Calculated properties

crystal  case  method  remark  result
InGaZnO4 (amorphous)  O atom (bonded to 2 In, 1 Ga and 1 Zn; to 1 In, 1 Ga and 1 Zn without the defect; 3.99 Å from the defect) at an O vacancy holding one H (charge -1; as H on metal; the missing O was bonded to 1 In, 2 Ga and 1 Zn; nearest metals Ga at 2.0 Å, Zn at 2.0 Å, Ga at 2.2 Å, In at 2.4 Å and Zn at 3.3 Å)  DFT-r2SCAN  such values missed their lab check; a learned potential made the glass; it may ionize in a larger cell; metals trap two of the electrons, and in HSE06 such forms are almost never as stable as charge +1  ¹⁷O QCC (C_Q) 3.01 MHz; EFG asymmetry parameter η 0.82
amorphous In-Ga-Zn oxide (In:Ga:Zn = 1:1:4)  O atom (bonded to 1 In, 1 Ga and 2 Zn; 3.05 Å from the defect) at interstitial H (charge -1; as H on metal; nearest metals Zn at 1.7 Å, Zn at 1.7 Å, In at 2.8 Å, Ga at 3.0 Å and Zn at 3.4 Å)  DFT-r2SCAN  such values missed their lab check; a learned potential made the glass; usually not the lowest form at this charge  ¹⁷O QCC (C_Q) 1.90 MHz; EFG asymmetry parameter η 0.53
amorphous mixed oxide of indium, gallium and zinc in the atomic proportions 1:2:1  O atom (bonded to 2 Ga and 1 Zn at 1.87 to 1.96 Å), non-defective cell, melt-quench realization 4  r2SCAN with semicore states  such values missed their lab check; a learned potential made the glass  ¹⁷O QCC (C_Q) 4.67 MHz
amorphous Ga-Zn-O with Ga:Zn = 5:1  O atom (bonded to 2 Ga and 1 Zn; 2.18 Å from the defect) at an O vacancy (charge +2; the missing O was bonded to 3 Ga and 1 Zn; nearest metals Ga at 2.1 Å, Ga at 2.3 Å, Ga at 2.8 Å, Zn at 2.9 Å and Ga at 3.1 Å)  LAK on r2SCAN geometries  such values missed their lab check; a learned potential made the glass; includes a lasting rearrangement of the glass  ¹⁷O QCC (C_Q) 4.09 MHz
amorphous In-Ga oxide (In:Ga = 2:1)  O atom (bonded to 4 In; 3.92 Å from the defect) at an O vacancy holding one H (charge +1; as H on metal; the missing O was bonded to 2 In and 1 Ga; nearest metals In at 2.0 Å, In at 2.1 Å, Ga at 2.8 Å, In at 3.1 Å and Ga at 3.2 Å)  DFT-r2SCAN  such values missed their lab check; a learned potential made the glass; includes a lasting rearrangement of the glass; the sign means little, as η is near 1  ¹⁷O QCC (C_Q) -2.87 MHz; EFG asymmetry parameter η 0.97
amorphous mixed oxide of indium, gallium and zinc in the atomic proportions 2:1:2  O atom (bonded to 2 In and 2 Zn; 3.17 Å from the defect) at an O vacancy holding one H (charge +1; as H on metal; the missing O was bonded to 2 In and 2 Zn; nearest metals Zn at 1.8 Å, Zn at 1.9 Å, In at 2.2 Å, In at 2.6 Å and Ga at 3.4 Å)  HSE06 on r2SCAN geometries  such values missed their lab check; a learned potential made the glass  ¹⁷O QCC (C_Q) 1.99 MHz
amorphous mixed oxide of indium, gallium and zinc in the atomic proportions 10:1:1  O atom (neighbours In at 2.11 Å (which has 5 O), In at 2.23 Å (6 O), In at 2.25 Å (5 O), In at 2.42 Å (5 O); 2.62 Å from the defect) at an O vacancy (charge 0; the missing O was bonded to 3 In; nearest metals In at 1.8 Å, In at 1.8 Å, In at 3.0 Å, In at 3.2 Å and In at 3.5 Å)  DFT-r2SCAN  such values missed their lab check; a learned potential made the glass  ¹⁷O QCC (C_Q) 3.85 MHz; EFG asymmetry parameter η 0.19
amorphous In2O3  O atom (bonded to 3 In at 2.09 to 2.17 Å), defect-free, quenched sample 3  LAK on r2SCAN geometries  such values missed their lab check; a learned potential made the glass  ¹⁷O QCC (C_Q) 4.59 MHz
amorphous mixed oxide of indium, gallium and zinc in the atomic proportions 4:1:1  O atom (bonded to 2 In, 1 Ga and 1 Zn at 1.90 to 2.27 Å), non-defective cell, melt-quench realization 1  LAK on r2SCAN geometries  such values missed their lab check; a learned potential made the glass; the sign means little, as η is near 1  ¹⁷O QCC (C_Q) -2.45 MHz
amorphous Ga-Zn-O with Ga:Zn = 2:1  O atom (bonded to 3 Ga; 3.75 Å from the defect) at interstitial H (charge +1; as a hydroxyl; nearest metals Ga at 2.4 Å, Zn at 2.5 Å, Zn at 2.5 Å, Ga at 2.7 Å and Ga at 2.8 Å)  HSE06 on r2SCAN geometries  such values missed their lab check; a learned potential made the glass  ¹⁷O QCC (C_Q) 6.36 MHz
amorphous mixed oxide of indium, gallium and zinc in the atomic proportions 2:1:1  O atom (bonded to 2 In and 1 Zn; 3.16 Å from the defect) at interstitial H (charge -1; as a hydroxyl; nearest metals In at 2.5 Å, Zn at 2.5 Å, In at 2.6 Å, In at 2.6 Å and Zn at 2.7 Å)  LAK on r2SCAN geometries  such values missed their lab check; a learned potential made the glass; metals trap two of the electrons, and in HSE06 such forms are almost never as stable as charge +1  ¹⁷O QCC (C_Q) 3.68 MHz
amorphous mixed oxide of indium, gallium and zinc in the atomic proportions 1:3:2  O atom (bonded to 1 In and 3 Zn at 1.97 to 2.09 Å), non-defective cell, melt-quench realization 4  LAK on r2SCAN geometries  such values missed their lab check; a learned potential made the glass  ¹⁷O QCC (C_Q) -2.21 MHz
amorphous mixed oxide of indium, gallium and zinc in the atomic proportions 3:1:2  O atom (bonded to 4 In at 2.15 to 2.25 Å), non-defective cell, melt-quench realization 1  HSE06 on r2SCAN geometries  such values missed their lab check; a learned potential made the glass  ¹⁷O QCC (C_Q) -2.93 MHz
amorphous In-Ga-Zn oxide (In:Ga:Zn = 4:2:3)  O atom (bonded to 2 In and 1 Ga; 3.63 Å from the defect) at an O vacancy (charge 0; the missing O was bonded to 2 In and 2 Zn; nearest metals In at 1.7 Å, In at 2.2 Å, Zn at 2.2 Å, Zn at 2.6 Å and In at 3.4 Å)  LAK on r2SCAN geometries  such values missed their lab check; a learned potential made the glass  ¹⁷O QCC (C_Q) -3.44 MHz
amorphous mixed oxide of indium, gallium and zinc in the atomic proportions 2:2:1  O atom (bonded to 2 In and 1 Ga; 3.56 Å from the defect) at interstitial H (charge -1; as H on metal; nearest metals In at 1.7 Å, In at 3.1 Å, In at 3.2 Å, Ga at 3.4 Å and Ga at 3.5 Å)  DFT-r2SCAN  such values missed their lab check; a learned potential made the glass; usually not the lowest form at this charge; includes a lasting rearrangement of the glass  ¹⁷O QCC (C_Q) 5.08 MHz; EFG asymmetry parameter η 0.31
amorphous mixed oxide of indium, gallium and zinc in the atomic proportions 1:1:2  O atom (bonded to 2 In and 2 Zn; 3.08 Å from the defect) at an O vacancy holding one H (charge +1; as H on metal; the missing O was bonded to 1 In and 2 Zn; nearest metals Zn at 1.8 Å, Zn at 1.9 Å, In at 2.8 Å, Zn at 2.8 Å and Zn at 3.3 Å)  DFT-r2SCAN  such values missed their lab check; a learned potential made the glass; the sign means little, as η is near 1  ¹⁷O QCC (C_Q) 2.14 MHz; EFG asymmetry parameter η 0.99
amorphous In-Ga-Zn oxide (In:Ga:Zn = 3:1:1)  O atom (bonded to 2 In and 2 Zn; 3.92 Å from the defect) at interstitial H (charge +1; as a hydroxyl; nearest metals Zn at 2.4 Å, In at 2.6 Å, Ga at 2.7 Å, In at 3.1 Å and In at 3.1 Å)  HSE06 on r2SCAN geometries  such values missed their lab check; a learned potential made the glass  ¹⁷O QCC (C_Q) 2.27 MHz
amorphous mixed oxide of indium, gallium and zinc in the atomic proportions 1:4:1  O atom (bonded to 2 In and 1 Ga at 1.83 to 2.09 Å), non-defective cell, melt-quench realization 2  HSE06 on r2SCAN geometries  such values missed their lab check; a learned potential made the glass  ¹⁷O QCC (C_Q) 5.56 MHz
amorphous In-Ga-O with In:Ga = 1:2  O atom (bonded to 3 Ga at 1.82 to 2.03 Å), non-defective cell, melt-quench realization 1  r2SCAN with semicore states  such values missed their lab check; a learned potential made the glass  ¹⁷O QCC (C_Q) 5.21 MHz